Calculations on Rb3P2Br9 (space group P-3m1) with r2SCAN+rVV10 yield a heat of formation of -1.09 eV/atom.

With r2SCAN+D4, we obtain for Si3H3OBr7·2H2O (space group P1, no. 1) (ISPIN = 1) a heat of formation of -0.92 eV/atom.